tetragonal AgCoZr4 (P4/mmm), neutral Ag vacancy (V_Ag), cell size N_atoms = 24 | DFT-PBEsol | density of states within about 0.4 eV of the Fermi level 0.864 states/eV per atom | spin polarisation near the Fermi level -6.87 % | net spin moment of the cell 2.166 μB | largest spin moment on one atom 0.657 μB